Ce:{Y6Ca4Lu2}[Al4Hf4](Al12)O48 was studied in VASP (LDA), where its emission energy Eem equals 2.594 eV and its vibrational linewidth at 300 K equals 226 meV.